SrAl₂H₂(011̄1) [P3̄m1, no. 164], H-terminated, with Al beneath
functional: r²SCAN
surface energy per unit area: 0.86 J m-2

wurtzite GaN, defect pair of H at an interstitial site and the N vacancy
functional: r²SCAN
remark: the atom fills the vacancy
metastable E(2+/+) - E_VBM: 1.85 eV

TeO₂ [Fdd2, no. 43], O vacancy
functional: r²SCAN with HSE06 band edges
remark: further charges may be stable
E(2+/+) - E_VBM: 1.83 eV
E_CBM - E(2+/+): 2.57 eV
E(+/0) - E_VBM: 1.87 eV
E_CBM - E(+/0): 2.53 eV

HfZrO₄ [Pc, no. 7], defect pair of Sc replacing Hf and La replacing Hf, an ordered alloy
functional: PBE0
remark: the host may rearrange around La_Hf–Sc_Hf(0)
Eb (La_{Hf}⁰ + Sc_{Hf}⁰ -> (La_{Hf}–Sc_{Hf})⁰, energy cost of separating the pair): 1.07 eV

corundum (Al₂O₃), defect pair of F replacing O and Cl replacing O
functional: HSE06
metastable E(−/2−) - E_VBM: 7.41 eV
metastable E_CBM - E(−/2−): 0.70 eV

cubic Y₂O₃ [Ia3̄, no. 206], defect pair of Al replacing Y and Al replacing Y
functional: r²SCAN
remark: the host may rearrange around Al_Y–Al_Y(+2)
E(2+/+) - E_VBM: 0.11 eV

AlTaO₄ [Pbcn, no. 60], Al vacancy
functional: r²SCAN with HSE06 band edges
E(3+/0) - E_VBM: 0.86 eV
E_CBM - E(3+/0): 4.10 eV

Al4TiO8 [C2/m], (001) surface, ending in O over Al, from the bulk band edges
functional: r²SCAN
electron affinity: 5.79 eV